ZrBr₄ [P2/c, No. 13] by PBE+D3(BJ) -> volume 32.2 Å³ per atom